Relaxed structures from a DFT study of interstitial H at the threading edge (a-type) dislocation in GaN (P63mc)

They can include metastable forms and reference structures, such as a clean host or a free molecule. Learned potentials proposed many of the starting structures, and made any amorphous part.

The defect in the dipole's cell (Ga340HN340, charge -1), relaxed in r2SCAN:
681
Lattice="27.1075 0 -0.0001 1.6682 27.6389 -0.0003 0 0 10.3674" pbc="T T T"
Ga 16.047 0.335 -0.001
Ga 22.78 25.006 0.008
Ga 19.28 25.229 0.009
Ga 20.38 22.548 0.078
N 21.259 19.51 1.812
N 18.038 8.446 1.942
N 21.16 8.384 1.942
N 24.292 8.411 1.942
N 27.403 8.53 1.942
N 14.949 8.589 1.94
N 3.334 8.746 1.933
N 11.933 8.803 1.93
N 6.16 9.152 1.886
N 9.117 9.19 1.881
N 19.647 11.205 1.932
N 22.706 11.175 1.932
N 16.617 11.345 1.934
N 25.755 11.266 1.935
N 1.654 11.468 1.933
N 13.625 11.547 1.931
N 4.587 11.778 1.919
N 10.692 11.824 1.916
N 7.635 11.922 1.913
N 21.187 13.958 1.918
N 24.207 13.999 1.925
N 18.186 14.097 1.924
N 27.199 14.194 1.928
N 15.204 14.307 1.929
N 3.058 14.464 1.929
N 12.228 14.525 1.928
N 6.099 14.626 1.927
N 9.181 14.644 1.927
N 22.687 16.725 1.909
N 19.732 16.826 1.904
N 25.659 16.899 1.917
N 16.77 17.065 1.923
N 1.519 17.177 1.932
N 4.559 17.346 1.934
N 13.774 17.258 1.931
N 7.642 17.412 1.934
N 10.727 17.382 1.934
N 24.088 19.564 1.88
N 18.4 19.803 1.914
N 27.016 19.887 1.931
N 15.386 19.989 1.929
N 2.964 20.057 1.937
N 12.314 20.114 1.937
N 6.073 20.152 1.94
N 9.2 20.171 1.94
N 20.51 22.36 1.915
N 25.049 22.507 1.904
N 17.27 22.627 1.927
N 28.277 22.702 1.935
N 4.393 22.835 1.945
N 14.05 22.795 1.942
N 7.616 22.903 1.947
N 10.834 22.889 1.946
N 19.445 0.132 1.965
N 22.793 0.139 1.965
N 16.052 0.3 1.963
N 26.216 0.323 1.958
N 2.518 0.515 1.959
N 12.653 0.508 1.96
N 5.912 0.684 1.964
N 9.268 0.684 1.964
N 17.82 2.915 1.958
N 21.127 2.863 1.957
N 24.444 2.909 1.958
N 0.718 3.062 1.958
N 14.461 3.07 1.959
N 4.137 3.26 1.963
N 11.054 3.278 1.963
N 7.599 3.461 1.977
N 19.519 5.624 1.952
N 22.766 5.614 1.952
N 16.259 5.713 1.954
N 26.038 5.684 1.954
N 2.26 5.844 1.958
N 12.946 5.881 1.958
N 5.681 6.115 1.969
N 9.532 6.158 1.968
N 22.799 24.952 1.979
N 19.292 25.162 1.97
N 26.3 25.225 1.96
N 2.593 25.427 1.954
N 15.888 25.389 1.954
N 5.938 25.574 1.955
N 9.245 25.624 1.956
N 12.549 25.558 1.955
H 21.224 20.508 2.075
Ga 19.464 1.987 2.588
Ga 22.786 1.994 2.587
Ga 16.109 2.136 2.59
Ga 26.165 2.156 2.588
Ga 2.466 2.348 2.591
Ga 12.718 2.344 2.591
Ga 5.897 2.537 2.594
Ga 9.3 2.54 2.594
Ga 21.138 4.707 2.586
Ga 17.869 4.759 2.586
Ga 24.414 4.752 2.586
Ga 0.631 4.893 2.588
Ga 14.563 4.905 2.587
Ga 4.025 5.09 2.594
Ga 11.178 5.112 2.592
Ga 7.593 5.32 2.631
Ga 19.579 7.466 2.587
Ga 22.734 7.455 2.587
Ga 25.887 7.522 2.588
Ga 16.443 7.553 2.587
Ga 1.902 7.665 2.59
Ga 13.349 7.703 2.588
Ga 4.932 7.875 2.59
Ga 10.344 7.913 2.587
Ga 21.168 10.221 2.585
Ga 24.256 10.247 2.587
Ga 18.092 10.286 2.585
Ga 15.055 10.433 2.585
Ga 27.32 10.368 2.587
Ga 3.225 10.583 2.585
Ga 12.062 10.642 2.582
Ga 6.145 10.944 2.584
Ga 9.144 10.974 2.582
Ga 19.65 13.035 2.581
Ga 22.705 13.001 2.583
Ga 25.755 13.097 2.584
Ga 16.636 13.186 2.581
Ga 1.653 13.305 2.583
Ga 13.65 13.392 2.581
Ga 4.619 13.59 2.586
Ga 10.677 13.634 2.584
Ga 7.645 13.719 2.585
Ga 21.179 15.77 2.58
Ga 24.219 15.815 2.583
Ga 18.184 15.93 2.579
Ga 27.217 16.024 2.582
Ga 15.217 16.152 2.579
Ga 3.083 16.291 2.585
Ga 6.116 16.443 2.587
Ga 12.222 16.352 2.584
Ga 9.179 16.461 2.586
Ga 22.686 18.507 2.608
Ga 19.734 18.631 2.602
Ga 25.648 18.707 2.581
Ga 16.836 18.912 2.578
Ga 1.488 19.011 2.586
Ga 13.821 19.095 2.583
Ga 4.542 19.173 2.586
Ga 7.642 19.239 2.586
Ga 10.746 19.211 2.585
Ga 18.824 21.613 2.59
Ga 26.765 21.708 2.585
Ga 15.619 21.815 2.58
Ga 2.82 21.883 2.581
Ga 12.421 21.945 2.581
Ga 6.022 21.982 2.583
Ga 9.223 22.003 2.583
Ga 20.963 24.095 2.618
Ga 24.632 24.288 2.593
Ga 17.527 24.436 2.583
Ga 28.057 24.516 2.583
Ga 14.18 24.623 2.582
Ga 4.301 24.665 2.583
Ga 7.603 24.738 2.584
Ga 10.884 24.724 2.584
Ga 22.776 26.843 2.59
Ga 19.38 26.99 2.597
Ga 26.214 27.055 2.586
Ga 15.976 27.216 2.587
Ga 2.523 27.254 2.587
Ga 5.914 27.413 2.587
Ga 12.597 27.398 2.586
Ga 9.259 27.468 2.587
Ga 7.65 8.439 2.711
Ga 23.924 21.24 2.705
N 26.169 2.191 4.549
N 21.14 4.722 4.545
N 17.871 4.774 4.545
N 24.415 4.771 4.545
N 0.627 4.918 4.546
N 14.569 4.923 4.546
N 16.452 7.547 4.532
N 19.582 7.464 4.534
N 22.733 7.455 4.535
N 25.882 7.522 4.533
N 1.886 7.658 4.528
N 13.37 7.689 4.527
N 4.901 7.852 4.519
N 10.383 7.885 4.515
N 7.655 8.148 4.505
N 21.168 10.209 4.527
N 24.26 10.236 4.528
N 18.087 10.27 4.527
N 15.049 10.411 4.526
N 27.328 10.353 4.527
N 3.237 10.563 4.524
N 12.054 10.619 4.521
N 6.162 10.9 4.501
N 9.131 10.933 4.498
N 19.643 13.014 4.518
N 22.71 12.985 4.519
N 25.768 13.079 4.521
N 16.622 13.16 4.521
N 1.674 13.281 4.524
N 13.633 13.365 4.523
N 4.638 13.565 4.517
N 10.662 13.608 4.516
N 7.647 13.697 4.513
N 21.176 15.747 4.501
N 24.225 15.801 4.509
N 18.177 15.903 4.511
N 27.236 16 4.52
N 15.2 16.122 4.521
N 3.1 16.269 4.524
N 12.207 16.33 4.523
N 6.123 16.426 4.523
N 9.174 16.445 4.523
N 22.64 18.517 4.496
N 19.778 18.624 4.5
N 25.646 18.69 4.506
N 16.822 18.874 4.515
N 1.492 18.993 4.527
N 13.809 19.074 4.527
N 4.546 19.162 4.53
N 7.641 19.23 4.531
N 10.739 19.199 4.53
N 23.737 21.308 4.504
N 18.73 21.598 4.516
N 26.748 21.708 4.542
N 15.59 21.812 4.536
N 2.821 21.885 4.539
N 12.409 21.945 4.537
N 6.021 21.985 4.539
N 9.219 22.005 4.539
N 17.525 24.47 4.548
N 28.058 24.539 4.548
N 14.176 24.645 4.546
N 4.301 24.685 4.547
N 10.881 24.74 4.546
N 7.602 24.754 4.546
N 2.526 27.29 4.55
N 19.463 2.012 4.553
N 22.792 2.021 4.552
N 16.109 2.161 4.552
N 2.467 2.384 4.553
N 12.715 2.376 4.554
N 5.899 2.561 4.563
N 9.296 2.563 4.563
N 4.022 5.119 4.555
N 11.183 5.138 4.555
N 7.596 5.331 4.588
N 21.001 24.131 4.568
N 24.637 24.318 4.56
N 22.784 26.876 4.563
N 19.385 27.01 4.56
N 26.22 27.095 4.551
N 15.972 27.252 4.551
N 5.916 27.441 4.552
N 12.592 27.425 4.552
N 9.257 27.49 4.553
Ga 19.439 0.147 5.178
Ga 22.79 0.162 5.177
Ga 16.061 0.31 5.179
Ga 26.213 0.356 5.18
Ga 2.518 0.548 5.18
Ga 12.658 0.533 5.179
Ga 5.914 0.704 5.18
Ga 9.272 0.702 5.179
Ga 17.819 2.931 5.177
Ga 21.126 2.877 5.176
Ga 24.444 2.932 5.176
Ga 0.716 3.092 5.178
Ga 14.466 3.09 5.176
Ga 4.137 3.293 5.178
Ga 11.058 3.307 5.177
Ga 7.601 3.469 5.179
Ga 19.52 5.63 5.174
Ga 22.764 5.621 5.175
Ga 16.265 5.719 5.172
Ga 26.033 5.696 5.173
Ga 2.253 5.857 5.17
Ga 12.957 5.888 5.168
Ga 5.684 6.139 5.166
Ga 9.532 6.187 5.164
Ga 18.04 8.438 5.175
Ga 21.16 8.38 5.176
Ga 24.29 8.406 5.176
Ga 27.399 8.52 5.177
Ga 14.956 8.573 5.175
Ga 3.328 8.726 5.177
Ga 11.946 8.78 5.174
Ga 6.196 9.097 5.157
Ga 9.093 9.135 5.153
Ga 19.643 11.194 5.174
Ga 22.707 11.166 5.176
Ga 16.611 11.328 5.174
Ga 25.761 11.253 5.176
Ga 1.665 11.448 5.176
Ga 13.619 11.525 5.173
Ga 4.609 11.751 5.172
Ga 10.677 11.797 5.17
Ga 7.639 11.898 5.169
Ga 21.182 13.95 5.172
Ga 24.211 13.991 5.172
Ga 18.177 14.084 5.169
Ga 27.215 14.174 5.175
Ga 15.193 14.285 5.171
Ga 3.078 14.442 5.175
Ga 12.215 14.504 5.174
Ga 6.109 14.61 5.175
Ga 9.178 14.629 5.175
Ga 22.673 16.733 5.159
Ga 19.734 16.836 5.165
Ga 25.666 16.885 5.173
Ga 16.767 17.045 5.167
Ga 1.53 17.158 5.175
Ga 13.769 17.24 5.174
Ga 4.567 17.333 5.178
Ga 7.644 17.403 5.178
Ga 10.724 17.369 5.177
Ga 24.064 19.574 5.164
Ga 18.414 19.793 5.151
Ga 21.269 19.77 5.217
Ga 27.001 19.871 5.171
Ga 2.96 20.049 5.178
Ga 15.399 19.977 5.173
Ga 6.073 20.149 5.179
Ga 12.319 20.106 5.177
Ga 9.202 20.167 5.178
Ga 20.654 22.145 5.221
Ga 24.999 22.494 5.185
Ga 17.284 22.631 5.181
Ga 28.265 22.707 5.178
Ga 4.39 22.845 5.178
Ga 14.054 22.8 5.176
Ga 7.617 22.911 5.178
Ga 10.837 22.896 5.177
Ga 22.762 24.97 5.181
Ga 19.33 25.126 5.185
Ga 26.288 25.257 5.18
Ga 15.904 25.408 5.178
Ga 2.588 25.455 5.179
Ga 5.939 25.595 5.178
Ga 9.249 25.64 5.178
Ga 12.556 25.575 5.177
N 19.444 0.143 7.149
N 22.794 0.143 7.148
N 16.043 0.315 7.143
N 26.212 0.319 7.143
N 2.516 0.513 7.143
N 12.651 0.509 7.144
N 5.911 0.683 7.148
N 9.267 0.684 7.148
N 17.819 2.919 7.142
N 21.128 2.866 7.141
N 24.445 2.91 7.141
N 0.717 3.06 7.142
N 14.458 3.075 7.142
N 4.137 3.259 7.146
N 11.053 3.278 7.147
N 19.519 5.624 7.135
N 22.767 5.613 7.135
N 16.258 5.714 7.137
N 26.039 5.683 7.137
N 2.261 5.842 7.141
N 12.945 5.883 7.141
N 18.037 8.445 7.125
N 21.16 8.382 7.125
N 24.293 8.408 7.126
N 27.404 8.527 7.124
N 14.948 8.588 7.124
N 3.335 8.745 7.117
N 11.933 8.803 7.114
N 6.161 9.152 7.07
N 9.117 9.191 7.065
N 19.646 11.2 7.116
N 22.707 11.169 7.116
N 16.615 11.342 7.117
N 25.759 11.257 7.116
N 1.655 11.466 7.117
N 13.624 11.547 7.115
N 4.587 11.778 7.103
N 10.692 11.825 7.1
N 7.635 11.922 7.096
N 21.186 13.944 7.104
N 24.218 13.977 7.105
N 18.181 14.089 7.108
N 27.204 14.19 7.114
N 15.202 14.307 7.114
N 3.06 14.464 7.113
N 12.227 14.525 7.111
N 6.1 14.626 7.111
N 9.181 14.644 7.11
N 22.711 16.655 7.075
N 19.724 16.805 7.093
N 25.668 16.894 7.107
N 16.767 17.066 7.11
N 1.524 17.177 7.115
N 4.561 17.346 7.118
N 13.772 17.258 7.114
N 7.642 17.413 7.118
N 10.726 17.382 7.117
N 21.319 19.535 7.127
N 24.108 19.548 7.078
N 18.401 19.811 7.092
N 27.019 19.882 7.111
N 15.388 19.987 7.114
N 2.965 20.058 7.12
N 12.315 20.113 7.121
N 6.073 20.152 7.123
N 9.2 20.171 7.124
N 20.507 22.454 7.114
N 24.958 22.467 7.141
N 17.283 22.623 7.137
N 28.246 22.69 7.132
N 4.383 22.833 7.132
N 14.051 22.794 7.131
N 7.613 22.902 7.132
N 10.833 22.889 7.132
N 19.274 25.202 7.147
N 26.287 25.213 7.145
N 2.587 25.421 7.139
N 15.888 25.391 7.139
N 5.936 25.573 7.139
N 9.244 25.623 7.14
N 12.548 25.558 7.139
N 7.598 3.461 7.16
N 5.681 6.114 7.153
N 9.532 6.158 7.152
N 22.785 24.972 7.161
Ga 21.179 15.763 7.746
Ga 18.182 15.927 7.749
Ga 22.67 18.454 7.698
Ga 19.805 18.662 7.689
Ga 18.916 21.617 7.705
Ga 20.929 24.147 7.743
Ga 19.465 1.994 7.77
Ga 22.787 1.996 7.769
Ga 16.104 2.146 7.77
Ga 26.164 2.153 7.772
Ga 2.465 2.346 7.775
Ga 12.716 2.345 7.774
Ga 5.897 2.536 7.778
Ga 9.299 2.539 7.777
Ga 21.138 4.709 7.769
Ga 17.868 4.761 7.769
Ga 24.415 4.752 7.77
Ga 0.631 4.891 7.771
Ga 14.561 4.908 7.77
Ga 4.025 5.089 7.777
Ga 11.178 5.113 7.775
Ga 7.592 5.32 7.814
Ga 19.579 7.466 7.77
Ga 22.734 7.454 7.77
Ga 25.888 7.521 7.771
Ga 16.442 7.553 7.77
Ga 1.903 7.662 7.773
Ga 13.348 7.704 7.771
Ga 4.932 7.874 7.774
Ga 10.344 7.913 7.771
Ga 21.168 10.219 7.768
Ga 24.257 10.244 7.769
Ga 18.09 10.284 7.768
Ga 15.053 10.432 7.768
Ga 27.323 10.364 7.771
Ga 3.226 10.582 7.769
Ga 12.061 10.642 7.765
Ga 6.145 10.944 7.767
Ga 9.144 10.974 7.765
Ga 19.647 13.03 7.761
Ga 22.708 12.996 7.762
Ga 25.763 13.085 7.766
Ga 16.632 13.183 7.762
Ga 1.657 13.303 7.767
Ga 13.649 13.392 7.764
Ga 4.62 13.59 7.769
Ga 10.677 13.634 7.768
Ga 7.645 13.719 7.768
Ga 24.236 15.79 7.756
Ga 27.225 16.022 7.765
Ga 15.216 16.154 7.76
Ga 3.086 16.291 7.768
Ga 6.117 16.443 7.77
Ga 12.221 16.352 7.767
Ga 9.179 16.462 7.769
Ga 25.649 18.71 7.765
Ga 16.856 18.919 7.751
Ga 1.487 19.012 7.766
Ga 13.824 19.094 7.763
Ga 4.542 19.174 7.769
Ga 7.642 19.24 7.769
Ga 10.747 19.211 7.768
Ga 23.659 21.215 7.844
Ga 26.701 21.69 7.763
Ga 15.633 21.813 7.751
Ga 2.803 21.881 7.766
Ga 12.423 21.944 7.764
Ga 6.017 21.982 7.767
Ga 9.222 22.003 7.767
Ga 24.601 24.279 7.771
Ga 17.537 24.437 7.751
Ga 28.045 24.509 7.767
Ga 14.183 24.623 7.763
Ga 4.296 24.663 7.767
Ga 7.602 24.737 7.768
Ga 10.884 24.724 7.767
Ga 22.775 26.853 7.766
Ga 19.368 27.016 7.761
Ga 26.208 27.048 7.769
Ga 2.52 27.25 7.771
Ga 15.975 27.218 7.768
Ga 5.913 27.412 7.771
Ga 12.596 27.398 7.77
Ga 9.258 27.467 7.771
Ga 7.651 8.438 7.895
N 22.744 18.402 9.639
N 19.726 18.583 9.644
N 19.464 2.022 9.736
N 22.793 2.025 9.735
N 16.104 2.175 9.734
N 26.168 2.188 9.733
N 2.467 2.381 9.737
N 12.715 2.377 9.738
N 5.898 2.56 9.747
N 9.296 2.562 9.747
N 21.14 4.724 9.728
N 17.871 4.778 9.729
N 24.415 4.771 9.728
N 0.627 4.917 9.729
N 14.567 4.928 9.73
N 4.022 5.118 9.739
N 11.182 5.138 9.739
N 16.451 7.547 9.716
N 19.582 7.465 9.718
N 22.734 7.455 9.718
N 25.883 7.521 9.717
N 1.887 7.656 9.712
N 13.369 7.69 9.71
N 4.902 7.851 9.703
N 10.382 7.885 9.699
N 7.655 8.148 9.689
N 21.168 10.207 9.711
N 24.263 10.233 9.711
N 18.085 10.268 9.71
N 27.332 10.348 9.711
N 15.047 10.41 9.71
N 3.238 10.563 9.707
N 12.054 10.62 9.705
N 6.162 10.9 9.685
N 9.131 10.933 9.682
N 19.639 13.008 9.701
N 22.714 12.977 9.702
N 25.78 13.066 9.705
N 16.616 13.156 9.704
N 1.677 13.282 9.707
N 13.632 13.366 9.707
N 4.639 13.565 9.701
N 10.662 13.609 9.699
N 7.648 13.697 9.696
N 21.179 15.732 9.685
N 24.256 15.766 9.692
N 18.159 15.89 9.691
N 27.241 16.002 9.703
N 15.199 16.125 9.704
N 3.102 16.27 9.707
N 12.206 16.33 9.707
N 6.124 16.427 9.707
N 9.174 16.445 9.707
N 25.646 18.701 9.695
N 16.838 18.886 9.699
N 1.49 18.994 9.71
N 13.815 19.075 9.71
N 4.545 19.163 9.714
N 7.641 19.231 9.715
N 10.742 19.199 9.714
N 23.518 21.303 9.71
N 18.86 21.588 9.699
N 26.683 21.696 9.719
N 15.627 21.806 9.716
N 2.799 21.884 9.722
N 12.422 21.944 9.722
N 6.016 21.986 9.723
N 9.221 22.005 9.723
N 20.968 24.241 9.737
N 24.611 24.314 9.739
N 17.533 24.47 9.729
N 28.045 24.534 9.732
N 14.18 24.642 9.729
N 4.296 24.683 9.73
N 10.882 24.738 9.729
N 7.601 24.753 9.73
N 22.782 26.89 9.745
N 19.373 27.059 9.736
N 26.214 27.088 9.735
N 2.523 27.285 9.733
N 15.972 27.253 9.735
N 5.915 27.439 9.736
N 12.592 27.423 9.736
N 9.257 27.489 9.737
N 7.595 5.33 9.772
Ga 9.531 6.187 10.348
Ga 6.196 9.097 10.341
Ga 9.093 9.136 10.337
Ga 19.71 16.77 10.342
Ga 16.761 17.047 10.35
Ga 21.287 19.291 10.311
Ga 24.067 19.582 10.326
Ga 24.914 22.469 10.321
Ga 17.295 22.632 10.349
Ga 28.23 22.7 10.349
Ga 19.442 0.164 10.363
Ga 22.793 0.169 10.362
Ga 26.21 0.353 10.363
Ga 2.517 0.545 10.363
Ga 12.656 0.534 10.363
Ga 5.913 0.702 10.363
Ga 9.272 0.701 10.363
Ga 17.818 2.937 10.361
Ga 21.127 2.881 10.361
Ga 24.445 2.933 10.36
Ga 0.716 3.09 10.361
Ga 14.462 3.097 10.361
Ga 4.137 3.292 10.362
Ga 11.057 3.307 10.361
Ga 7.601 3.468 10.363
Ga 19.52 5.631 10.358
Ga 22.765 5.622 10.359
Ga 16.264 5.721 10.356
Ga 26.034 5.695 10.357
Ga 2.254 5.856 10.354
Ga 12.955 5.89 10.352
Ga 5.684 6.138 10.35
Ga 18.039 8.437 10.359
Ga 21.16 8.378 10.36
Ga 24.291 8.404 10.36
Ga 27.4 8.517 10.362
Ga 14.955 8.573 10.36
Ga 3.328 8.726 10.361
Ga 11.945 8.781 10.358
Ga 19.641 11.188 10.358
Ga 22.708 11.159 10.359
Ga 25.766 11.245 10.361
Ga 16.608 11.325 10.358
Ga 1.666 11.447 10.359
Ga 13.618 11.526 10.356
Ga 4.61 11.751 10.355
Ga 10.676 11.797 10.354
Ga 7.639 11.899 10.353
Ga 21.181 13.931 10.353
Ga 24.224 13.964 10.359
Ga 18.169 14.07 10.354
Ga 27.218 14.174 10.358
Ga 15.191 14.286 10.354
Ga 3.079 14.443 10.359
Ga 12.214 14.505 10.358
Ga 6.11 14.61 10.359
Ga 9.178 14.629 10.358
Ga 22.711 16.642 10.357
Ga 25.672 16.886 10.352
Ga 1.533 17.159 10.359
Ga 13.767 17.241 10.358
Ga 4.568 17.333 10.362
Ga 7.645 17.403 10.361
Ga 10.724 17.37 10.361
Ga 18.418 19.782 10.355
Ga 27.003 19.872 10.358
Ga 2.958 20.049 10.362
Ga 15.402 19.973 10.357
Ga 6.072 20.149 10.363
Ga 12.322 20.106 10.361
Ga 9.203 20.168 10.362
Ga 4.379 22.844 10.359
Ga 14.069 22.799 10.358
Ga 7.615 22.911 10.361
Ga 10.842 22.895 10.36
Ga 26.278 25.248 10.364
Ga 15.899 25.409 10.361
Ga 2.582 25.45 10.362
Ga 5.937 25.593 10.362
Ga 9.249 25.638 10.362
Ga 12.557 25.573 10.361
